Calculated properties

## nickel beryllium boride (NiBe₂B₃) [#11]
DFT (r2SCAN) results
density ρ: 4.06 g/cm3
energy relative to competing phases: 156 meV per atom
cohesive energy: 5.20 eV/atom
electronic DOS g(EF): 0.18 per eV per atom

## cadmium indium gallium telluride (CdInGaTe₄) [#82]
hybrid DFT (HSE06) results
calculated VBM–CBM gap: 1.80 eV

## Hf3Ir2Pt13Sn2 [P4mm]
DFT (PBE) results
density ρ: 18.66 g/cm3
energy relative to competing phases: 29 meV per atom
cohesive energy: 6.36 eV/atom
electronic DOS g(EF): 0.37 per eV per atom

## tantalum molybdenum sulfide (TaMoS) [#129]
r2SCAN+rVV10 results
heat of formation: -0.57 eV/atom

## α-Sr₂CrO₄
DFT (PBEsol) results
bandwidth W of the frontier d states: 2.20 eV
dominant hopping parameter t for the frontier d bands: 0.243 eV
on-site energy spread within the frontier d manifold: 0.16 eV

## Sc2MgCu2 [P4/mbm]
DFT (r2SCAN) results
volume: 18.2 Å³ per atom

## sulvanite-type copper vanadium selenide
DFT (r2SCAN) results
clamped-ion permittivity ε∞ computed with the r2SCAN functional: 8.02

## barium lutetium tin oxide (BaLu₂SnO₆) [#146]
hybrid DFT (HSE06) results
volume: 14.2 Å³ per atom